First-principles data

SnSSe, two-dimensional crystal | PBEsol | min. optical phonon freq. at Γ (imag. as negative): -102.6 cm⁻¹
HgIn (space group P-6m2, #187) | PBE | min. optical phonon freq. at Γ (imag. as negative): 32.20 cm⁻¹
Mn3CoO4 (space group R-3m) | MACE-MPA-0 (machine-learned potential) | min. optical phonon freq. at Γ (imag. as negative): 91.46 cm⁻¹
hexagonal rhenium diboride, +2% uniaxial strain along [1-100] | PBEsol | min. optical phonon freq. at Γ (imag. as negative): 149.2 cm⁻¹